Crystal; Space group; Case; Theory; Remark; Result
Ba₂InO; Cmcm, no. 63; neutral indium vacancy defect (Vac(In)), indium-rich environment; r2SCAN+rVV10; -; defect formation energy 1.23 eV
Hg₃SeS₂; Cc, no. 9; -; r2SCAN+rVV10; -; "calculated density 7.73 g/cm^3; ΔE vs. competing phases 38 meV per atom; E_coh 2.05 eV/atom; total DOS at the Fermi energy 0.01 per eV per atom"
Mg2SeS; P-4m2; (100) surface; DD-RSH-CAM, as a correction to r2SCAN; from the mean of two faces 0.5 eV apart; "DD-RSH-CAM electron affinity 2.76 eV; ionisation energy of the most stable surface (DD-RSH-CAM) 7.54 eV"
Y₃Pd₂Au₃; P4/mmm, no. 123; (112) surface; r²SCAN; -; specific surface energy 1.18 J/m^2
KLa₄Se₅; C2/m, no. 12; -; r²SCAN; -; bulk elastic modulus 58 GPa
Ag₂HgSiTe₄; I4̄2m, no. 121; -; G₀W₀@r2SCAN (with r2SCAN's spin-orbit coupling added); -; "calculated direct bandgap E_g,dir (G0W0 with SOC) 0.43 eV; smallest vertical gap minus band gap by single-shot GW including spin-orbit effects 0.00 eV"
MgCuAs; Pnma, no. 62; -; r2SCAN+rVV10; -; magnetic moment per atom 0.00 Bohr magnetons per atom
LaV₃O₉; P2₁/m, no. 11; -; r²SCAN; -; "shear modulus G 21 GPa; Young's modulus 59 GPa"
Pt₉Cu₃B₅; P6̄2m, no. 189; neutral copper vacancy defect (Vac(Cu)); r²SCAN; -; ΔM_tot per vacancy 0.00 μ_B
AgCuGa₂O₄; P6̄m2, no. 187; interstitial cobalt atom (Coᵢ); the study of a defect (r2SCAN, against HSE06's band edges); -; "defect formation energy at mid-gap under the most favorable growth conditions 3.91 eV; interstitial formation energy at mid-gap (elemental reference) 2.46 eV"
Tl₂Hg₃Te₄; C2/c, no. 15; -; r2SCAN+rVV10; -; E_form -0.24 eV/atom
Pt₂Cu; Pnma, no. 62; (102) surface; RPBE; -; E_ad of H using RPBE -0.48 eV
Ba8Sr8ThTi15O48; Imm2; -; r2SCANh; -; magnetic moment per atom 0.00 Bohr magnetons per atom
NaNdFeWO₆; P2₁, no. 4; -; HSE06; -; atomic volume 12.1 Å³ per atom
Mn₂Co₃Si; P3̄m1, no. 164; -; r²SCAN; -; "r.m.s. velocity on the Fermi surface 3.02 10⁵ m/s; plasma frequency along the a axis 2.91 eV; plasma energy along the b direction 2.91 eV; plasma energy along the c direction 3.07 eV"
SrCu₄Sn₂; I4/mcm, no. 140; -; GGA-PBEsol; -; atomic volume 18.1 Å³ per atom